According to PBEsol, Mo3Au2 [#139] has a density of states within about 0.2 eV of the Fermi level of 0.838 states/eV per atom, a shear modulus (Hill average) of 62.54 GPa, a Young's modulus (Hill average) of 171.2 GPa, an elastic constant C11 of 243.7 GPa, an elastic constant C12 of 195.2 GPa and an elastic constant C13 of 199.2 GPa.